At the r2SCAN ΔSCF on HSE06+D3(BJ) geometries level, an Al atom (bonded to 4 O at 1.69 to 1.78 Å; 6.1 Å into the amorphous Al2O3 from the interface) in a stack of amorphous Al2O3 film on a monolayer of WSe2 (remark: atoms' shifts narrowly missed their lab check; one small model of the interface; the frozen core made Al's shifts 12% off in test molecules) shows an Al 2p core-electron binding energy shift (ΔCEBE), with the a-Al2O3 interior average set to zero of -0.21 eV.